DFT results

r2SCAN meta-GGA predicts that the 12 Zn atoms in amorphous indium-zinc oxide (5:1 In:Zn) (quenched structure 1, no defects) (remark: such values missed their lab check; a learned potential made the glass) has a mean absolute C_Q(⁶⁷Zn) (all sites) of 21.6 MHz, a mean absolute ⁶⁷Zn quadrupolar coupling constant C_Q over the 8 sites coordinated by 4 O atoms of 22.0 MHz and a mean absolute ⁶⁷Zn quadrupolar coupling constant C_Q over the 4 sites coordinated by 5 O atoms of 20.8 MHz.

r2SCAN meta-GGA gives the 24 Zn atoms in low-density non-crystalline InGaZnO₄ (mass density 5.24 g/cm³) (quenched structure 6, no defects) (remark: such values missed their lab check; a learned potential made the glass) a mean absolute C_Q(⁶⁷Zn) (all sites) of 27.6 MHz, a mean absolute ⁶⁷Zn quadrupolar coupling constant C_Q over the 3 sites coordinated by 3 O atoms of 49.9 MHz, a mean absolute ⁶⁷Zn quadrupolar coupling constant C_Q over the 18 sites coordinated by 4 O atoms of 25.3 MHz and a mean absolute ⁶⁷Zn quadrupolar coupling constant C_Q over the 3 sites coordinated by 5 O atoms of 18.6 MHz.

HSE06 on r2SCAN geometries predicts that amorphous In-Ga-Zn oxide (In:Ga:Zn = 1:3:2) (defect-free) (remark: such values missed their lab check; a learned potential made the glass) has a mean size of the quadrupole coupling C_Q of ⁶⁷Zn (highest of 6 quenched samples) of 24.1 MHz, a scatter (1σ) of the mean size of the quadrupole coupling C_Q of ⁶⁷Zn (over 6 quenched samples) of 1.2 MHz, a mean size of the quadrupole coupling C_Q of ⁷¹Ga (mean over 6 quenched samples) of 16.7 MHz, a mean size of the quadrupole coupling C_Q of ⁷¹Ga (lowest of 6 quenched samples) of 14.9 MHz, a mean size of the quadrupole coupling C_Q of ⁷¹Ga (highest of 6 quenched samples) of 18.7 MHz and a scatter (1σ) of the mean size of the quadrupole coupling C_Q of ⁷¹Ga (over 6 quenched samples) of 1.4 MHz.

HSE06 on r2SCAN geometries predicts that the 24 Zn atoms in amorphous In-Ga-Zn-O (In:Ga:Zn = 4:2:3) (quenched structure 6, no defects) (remark: such values missed their lab check; a learned potential made the glass) has a mean absolute C_Q(⁶⁷Zn) (all sites) of 23.4 MHz, a mean absolute ⁶⁷Zn quadrupolar coupling constant C_Q over the 18 sites coordinated by 4 O atoms of 24.1 MHz and a mean absolute ⁶⁷Zn quadrupolar coupling constant C_Q over the 6 sites coordinated by 5 O atoms of 21.4 MHz.

r2SCAN with semicore states gives the 12 Zn atoms in amorphous In-Ga-Zn oxide (In:Ga:Zn = 1:4:1) (defect-free, quenched sample 2) (remark: such values missed their lab check; a learned potential made the glass) a mean absolute C_Q(⁶⁷Zn) (all sites) of 19.4 MHz, a mean absolute ⁶⁷Zn quadrupolar coupling constant C_Q over the 7 sites coordinated by 4 O atoms of 23.1 MHz and a mean absolute ⁶⁷Zn quadrupolar coupling constant C_Q over the 5 sites coordinated by 5 O atoms of 14.2 MHz.

r2SCAN meta-GGA predicts that the 12 Zn atoms in amorphous In-Ga-Zn-O (In:Ga:Zn = 4:1:1) (quenched structure 1, no defects) (remark: such values missed their lab check; a learned potential made the glass) has a mean absolute C_Q(⁶⁷Zn) (all sites) of 22.3 MHz and a mean absolute ⁶⁷Zn quadrupolar coupling constant C_Q over the 9 sites coordinated by 4 O atoms of 22.8 MHz.

HSE06 on r2SCAN geometries predicts that the 24 Zn atoms in amorphous Ga-Zn oxide (Ga:Zn = 2:1) (defect-free, quenched sample 2) (remark: such values missed their lab check; a learned potential made the glass) has a mean absolute C_Q(⁶⁷Zn) (all sites) of 25.7 MHz, a mean absolute ⁶⁷Zn quadrupolar coupling constant C_Q over the 18 sites coordinated by 4 O atoms of 24.9 MHz and a mean absolute ⁶⁷Zn quadrupolar coupling constant C_Q over the 5 sites coordinated by 5 O atoms of 21.3 MHz.

r2SCAN meta-GGA gives the 12 Zn atoms in amorphous gallium-zinc oxide (5:1 Ga:Zn) (quenched structure 2, no defects) (remark: such values missed their lab check; a learned potential made the glass) a mean absolute C_Q(⁶⁷Zn) (all sites) of 23.1 MHz, a mean absolute ⁶⁷Zn quadrupolar coupling constant C_Q over the 8 sites coordinated by 4 O atoms of 25.3 MHz and a mean absolute ⁶⁷Zn quadrupolar coupling constant C_Q over the 4 sites coordinated by 5 O atoms of 18.6 MHz.

HSE06 on r2SCAN geometries gives amorphous In-Ga-Zn-O (In:Ga:Zn = 5:1:6) (defects: none) (remark: such values missed their lab check; a learned potential made the glass) a mean size of the quadrupole coupling C_Q of ⁶⁷Zn (highest of 4 quenched samples) of 21.1 MHz, a scatter (1σ) of the mean size of the quadrupole coupling C_Q of ⁶⁷Zn (over 4 quenched samples) of 0.2 MHz, a mean size of the quadrupole coupling C_Q of ⁷¹Ga (mean over 4 quenched samples) of 18.3 MHz, a mean size of the quadrupole coupling C_Q of ⁷¹Ga (lowest of 4 quenched samples) of 16.5 MHz, a mean size of the quadrupole coupling C_Q of ⁷¹Ga (highest of 4 quenched samples) of 19.4 MHz and a scatter (1σ) of the mean size of the quadrupole coupling C_Q of ⁷¹Ga (over 4 quenched samples) of 1.3 MHz.

LAK on r2SCAN geometries gives the 42 Zn atoms in amorphous In-Ga-Zn-O (In:Ga:Zn = 1:3:6) (quenched structure 4, no defects) (remark: such values missed their lab check; a learned potential made the glass) a mean absolute C_Q(⁶⁷Zn) (all sites) of 23.2 MHz, a mean absolute ⁶⁷Zn quadrupolar coupling constant C_Q over the 33 sites coordinated by 4 O atoms of 23.2 MHz and a mean absolute ⁶⁷Zn quadrupolar coupling constant C_Q over the 7 sites coordinated by 5 O atoms of 19.3 MHz.

r2SCAN meta-GGA predicts that the 24 Zn atoms in amorphous In-Ga-Zn oxide (In:Ga:Zn = 3:1:2) (defect-free, quenched sample 3) (remark: such values missed their lab check; a learned potential made the glass) has a mean absolute C_Q(⁶⁷Zn) (all sites) of 23.9 MHz, a mean absolute ⁶⁷Zn quadrupolar coupling constant C_Q over the 18 sites coordinated by 4 O atoms of 24.1 MHz and a mean absolute ⁶⁷Zn quadrupolar coupling constant C_Q over the 5 sites coordinated by 5 O atoms of 19.2 MHz.

r2SCAN with semicore states gives the 14 Zn atoms in amorphous In-Ga-Zn-O (In:Ga:Zn = 2:2:1) (quenched structure 8, no defects) (remark: such values missed their lab check; a learned potential made the glass) a mean absolute C_Q(⁶⁷Zn) (all sites) of 22.6 MHz, a mean absolute ⁶⁷Zn quadrupolar coupling constant C_Q over the 11 sites coordinated by 4 O atoms of 22.2 MHz and a mean absolute ⁶⁷Zn quadrupolar coupling constant C_Q over the 3 sites coordinated by 5 O atoms of 24.0 MHz.

LAK on r2SCAN geometries predicts that the 6 Zn atoms in amorphous In-Ga-Zn oxide (In:Ga:Zn = 10:1:1) (defect-free, quenched sample 4) (remark: such values missed their lab check; a learned potential made the glass) has a mean absolute C_Q(⁶⁷Zn) (all sites) of 20.0 MHz and a mean absolute ⁶⁷Zn quadrupolar coupling constant C_Q over the 4 sites coordinated by 4 O atoms of 20.0 MHz.

HSE06 on r2SCAN geometries predicts that the 24 Zn atoms in amorphous indium-zinc oxide (2:1 In:Zn) (quenched structure 2, no defects) (remark: such values missed their lab check; a learned potential made the glass) has a mean absolute C_Q(⁶⁷Zn) (all sites) of 20.1 MHz, a mean absolute ⁶⁷Zn quadrupolar coupling constant C_Q over the 21 sites coordinated by 4 O atoms of 21.6 MHz and a mean absolute ⁶⁷Zn quadrupolar coupling constant C_Q over the 3 sites coordinated by 5 O atoms of 10.2 MHz.

HSE06 on r2SCAN geometries predicts that amorphous In-Ga-Zn-O (In:Ga:Zn = 1:1:4) (defects: none) (remark: such values missed their lab check; a learned potential made the glass) has a mean size of the quadrupole coupling C_Q of ⁶⁷Zn (highest of 4 quenched samples) of 22.0 MHz, a scatter (1σ) of the mean size of the quadrupole coupling C_Q of ⁶⁷Zn (over 4 quenched samples) of 1.5 MHz, a mean size of the quadrupole coupling C_Q of ⁷¹Ga (mean over 4 quenched samples) of 15.7 MHz, a mean size of the quadrupole coupling C_Q of ⁷¹Ga (lowest of 4 quenched samples) of 14.4 MHz, a mean size of the quadrupole coupling C_Q of ⁷¹Ga (highest of 4 quenched samples) of 16.3 MHz and a scatter (1σ) of the mean size of the quadrupole coupling C_Q of ⁷¹Ga (over 4 quenched samples) of 0.9 MHz.

r2SCAN meta-GGA predicts that the 18 Zn atoms in amorphous In-Ga-Zn-O (In:Ga:Zn = 1:2:1) (quenched structure 1, no defects) (remark: such values missed their lab check; a learned potential made the glass) has a mean absolute C_Q(⁶⁷Zn) (all sites) of 25.1 MHz, a mean absolute ⁶⁷Zn quadrupolar coupling constant C_Q over the 12 sites coordinated by 4 O atoms of 25.9 MHz and a mean absolute ⁶⁷Zn quadrupolar coupling constant C_Q over the 6 sites coordinated by 5 O atoms of 23.5 MHz.

r2SCAN meta-GGA predicts that the 36 Zn atoms in amorphous indium-zinc oxide (1:1 In:Zn) (quenched structure 1, no defects) (remark: such values missed their lab check; a learned potential made the glass) has a mean absolute C_Q(⁶⁷Zn) (all sites) of 22.6 MHz, a mean absolute ⁶⁷Zn quadrupolar coupling constant C_Q over the 33 sites coordinated by 4 O atoms of 22.5 MHz and a mean absolute ⁶⁷Zn quadrupolar coupling constant C_Q over the 3 sites coordinated by 5 O atoms of 23.0 MHz.

HSE06 on r2SCAN geometries predicts that the 18 Zn atoms in amorphous In-Ga-Zn-O (In:Ga:Zn = 2:1:1) (quenched structure 1, no defects) (remark: such values missed their lab check; a learned potential made the glass) has a mean absolute C_Q(⁶⁷Zn) (all sites) of 21.1 MHz, a mean absolute ⁶⁷Zn quadrupolar coupling constant C_Q over the 13 sites coordinated by 4 O atoms of 20.9 MHz and a mean absolute ⁶⁷Zn quadrupolar coupling constant C_Q over the 4 sites coordinated by 5 O atoms of 12.7 MHz.

LAK on r2SCAN geometries gives the 36 Zn atoms in amorphous In-Ga-Zn oxide (In:Ga:Zn = 1:1:2) (defect-free, quenched sample 3) (remark: such values missed their lab check; a learned potential made the glass) a mean absolute C_Q(⁶⁷Zn) (all sites) of 20.5 MHz, a mean absolute ⁶⁷Zn quadrupolar coupling constant C_Q over the 28 sites coordinated by 4 O atoms of 20.8 MHz and a mean absolute ⁶⁷Zn quadrupolar coupling constant C_Q over the 7 sites coordinated by 5 O atoms of 20.5 MHz.

HSE06 on r2SCAN geometries gives the 28 Zn atoms in amorphous In-Ga-Zn-O (In:Ga:Zn = 2:1:2) (quenched structure 3, no defects) (remark: such values missed their lab check; a learned potential made the glass) a mean absolute C_Q(⁶⁷Zn) (all sites) of 20.0 MHz, a mean absolute ⁶⁷Zn quadrupolar coupling constant C_Q over the 19 sites coordinated by 4 O atoms of 20.9 MHz and a mean absolute ⁶⁷Zn quadrupolar coupling constant C_Q over the 8 sites coordinated by 5 O atoms of 18.7 MHz.

r2SCAN with semicore states predicts that the 36 Zn atoms in amorphous gallium-zinc oxide (1:1 Ga:Zn) (quenched structure 2, no defects) (remark: such values missed their lab check; a learned potential made the glass) has a mean absolute C_Q(⁶⁷Zn) (all sites) of 23.4 MHz, a mean absolute ⁶⁷Zn quadrupolar coupling constant C_Q over the 30 sites coordinated by 4 O atoms of 22.9 MHz and a mean absolute ⁶⁷Zn quadrupolar coupling constant C_Q over the 5 sites coordinated by 5 O atoms of 21.8 MHz.

r2SCAN with semicore states gives the 48 Zn atoms in amorphous Ga-Zn oxide (Ga:Zn = 1:2) (defect-free, quenched sample 2) (remark: such values missed their lab check; a learned potential made the glass) a mean absolute C_Q(⁶⁷Zn) (all sites) of 22.8 MHz, a mean absolute ⁶⁷Zn quadrupolar coupling constant C_Q over the 43 sites coordinated by 4 O atoms of 22.8 MHz and a mean absolute ⁶⁷Zn quadrupolar coupling constant C_Q over the 5 sites coordinated by 5 O atoms of 22.3 MHz.

LAK on r2SCAN geometries gives the 54 Zn atoms in amorphous In-Zn oxide (In:Zn = 1:3) (defect-free, quenched sample 4) (remark: such values missed their lab check; a learned potential made the glass) a mean absolute C_Q(⁶⁷Zn) (all sites) of 21.1 MHz, a mean absolute ⁶⁷Zn quadrupolar coupling constant C_Q over the 45 sites coordinated by 4 O atoms of 21.1 MHz and a mean absolute ⁶⁷Zn quadrupolar coupling constant C_Q over the 8 sites coordinated by 5 O atoms of 17.7 MHz.